Simulation summary

With TM, we obtain for Mg$_{3}$Pd$_{2}$Zn [No. 65] a density of states N(E) averaged over approximately E$_{F}$ ± 0.2 eV of 0.335 states/eV per atom.

Calculations on Ag$_{2}$MnSiS$_{4}$ [No. 121] (120° spin spiral) with r²SCAN yield a maximum site-projected spin moment of 4.232 μB and an energy relative to the solution from a ferromagnetic initial guess of -4.502 meV per Mn atom.

With optB88-vdW, we obtain for Ti$_{6}$AlSnC$_{2}$ [No. 225] a computed bandgap energy of 0.00 eV.

With GLLB-SC, we obtain for BeCdSe$_{2}$ [No. 122] a directionally averaged hole effective mass (harmonic mean) of 0.519 m0.